Task: estimate the r²SCAN molecular dynamics result for the recoil ejection of H from the surface of fully H-terminated Si(110) surface dosed with a further 6.4 H atoms per nm² (kick along the outward normal to the H atom, which has 1 H-Si bond to the surface and is outermost, 1.25 nm² cell at 0 K, one trajectory after a recoil of 4.058 eV).
Answer: elevation of H relative to its starting height at an elapsed time of 2.03 fs 0.53 Å, elevation of H relative to its starting height at an elapsed time of 4.65 fs 1.05 Å, elevation of H relative to its starting height at an elapsed time of 8.53 fs 1.56 Å and elevation of H relative to its starting height at an elapsed time of 13.98 fs 2.05 Å